DFT results

- In-site-doped In2O3 (Ia-3) with [Bi]/([Bi] + [In]) = 3.12% (9.5×10²⁰ cm⁻³), neutral dopant in a periodic supercell, site coordinated by 6 O, undoped r2SCAN lattice parameters, site symmetry -3, without SOC: r2SCAN meta-GGA (remark: not checked against measurements; another form is close in energy, and other methods may prefer it) computed mean energy of the impurity band in the gap (above the valence band edge) 0.98 eV, computed bottom of the impurity band in the gap (above the valence band edge) 0.72 eV, computed top of the impurity band in the gap (above the valence band edge) 1.03 eV, filling of the impurity band in the gap 100 %, share on Bi of the impurity band in the gap 24 %, share on Bi's neighbors of the impurity band in the gap 58 %